Simulation summary

Q: What does HSE06 on r2SCAN+rVV10 geometries give for a freestanding (101)-oriented tetragonal HfO2 (P42/nmc) thin film with a thickness of 2 cation layers (pristine surface, indexed using lattice parameters 3.6, 3.6 and 5.2 Å) (remark: not checked against measurements; the k-mesh can miss a band edge)?
A: The electron affinity (from the bulk band edge, mean of both faces) is 2.17 eV.

Task: estimate the HSE06 on r2SCAN+rVV10 geometries result for a freestanding (010)-oriented monoclinic Hf0.5Zr0.5O2 (P21/c) thin film with a thickness of 6 cation layers (alternating planes of hafnium and zirconium, uptake of 2 HF per 27 Å² cell on each face) (remark: not checked against measurements; sensitive to the arrangement of H; the k-mesh can miss a band edge).
Answer: electron affinity (from the bulk band edge, mean of both faces) 3.01 eV

Task: estimate the one-shot HSE06 on r2SCAN+rVV10 orbitals and geometries result for a freestanding (101)-oriented tetragonal ZrO2 (P42/nmc) thin film with a thickness of 5 cation layers (1 oxygen per 45 Å² of each face exchanged for 2 fluorine apiece, indices for lattice parameters 3.6, 3.6 and 5.2 Å) (remark: not checked against measurements; the k-mesh can miss a band edge).
Answer: electron affinity (from the bulk band edge, mean of both faces) 3.29 eV